Computed values

[RPBE] body-centered cubic Rb (remark: from a calculation that gave no moduli): C11 = 2.7 GPa, C12 = 2.2 GPa, C13 = 2.2 GPa, C33 = 2.7 GPa, C44 = 1.8 GPa, C66 = 1.8 GPa [experimental value: C11 = 2.96 GPa (single crystal, 298 K), C12 = 2.5 GPa (cubic, single crystal, 170 K), C44 = 1.71 GPa (cubic, single crystal, 170 K)]